| crystal | space group | case | functional | remark | result |
|---|---|---|---|---|---|
| CaCs₂I₃Cl | #71 | - | DFT (PBEsol) | doubtful | harmonic average of the effective mass of holes over crystal directions 1.413 m_e |
| Ga3Al3As4Sb2 | Pmm2 | neutral Al interstitial, 24-atom cell, from the pure elements | HSE06 hybrid DFT | doubtful: it includes the strain energy of another functional's geometry | E_f 2.96 eV |